{"compound": "LiNiF2", "space_group": "C2/m, monoclinic", "method": "r2SCAN+U", "computed min. direct gap [eV]": 1.35}